| formula | case | method | remark | sublimation enthalpy at 298 K [kJ/mol] |
|---|---|---|---|---|
| the sublimation 2 VF5(s) → V2F10(g) | chain structure, space group Pnma, 8 formula units per primitive cell | r²SCAN+rVV10//rev-vdW-DF2 | the same calculation in rev-vdW-DF2 missed its lab check on differences between like compounds | 79.3 |
| sublimation 1/2 Ag2(thd)2(PEt3)2(s) → AgC17H34O2P(g) | molecular crystal, SG P-1, 2 f.u./primitive cell | PBE0-D4//rev-vdW-DF2 | the same calculation in rev-vdW-DF2 missed its lab check on differences between like compounds | 130.6 |
| sublimation Au2(C10H17N2)2(s) → Au2(C10H17N2)2(g) (C10H17N2 has SMILES CC1(C)CC2CC(C)(C)[N-]C2=N1) | molecular solid, Pbca (No. 61), 4 formula units per unit cell | rev-vdW-DF2 | this method missed its lab check on differences between like compounds; this functional's sublimation energies depend on the pseudopotentials | 158.2 |